Computed values

wurtzite MgTe (10-10), d_slab = 12.0 Å by HSE06@PBE => theoretical energy gap 3.2 eV [experiment: bulk MgTe (β, wurtzite, P63mc): band gap 3.49 eV (direct)]
NbVTaTe6 (#8) by PBEsol => theoretical energy gap 0.0 eV